First-principles data

Q: What does PBEsol give for Ag2In2SeS3 [#6]?
A: The ΔHf is -0.4 eV atom⁻¹.

Q: What does r2SCAN give for CaAuZn2Si [#107]?
A: The ΔHf is -0.5 eV atom⁻¹.

Task: estimate the SCAN result for VPtS3Te [#156] (remark: doubtful: it includes the strain energy of another functional's geometry).
Answer: ΔHf -0.6 eV atom⁻¹

Q: What does PBEsol give for CsNa2CuO2 [#139]?
A: The ΔHf is -1.1 eV atom⁻¹.

Q: What does PBEsol give for AuPdSn [#44]?
A: The ΔHf is -0.2 eV atom⁻¹.

Q: What does MACE-MPA-0 (machine-learned potential) give for Fe6SiGe2 [P-62m]?
A: The ΔHf is -0.2 eV atom⁻¹.

Q: What does BEEF-vdW give for SrAgZnAl2 [#44]?
A: The ΔHf is -0.2 eV atom⁻¹.

Task: estimate the HSE06 result for Zr3V3C5N [P4/mmm] (remark: doubtful).
Answer: ΔHf -0.7 eV atom⁻¹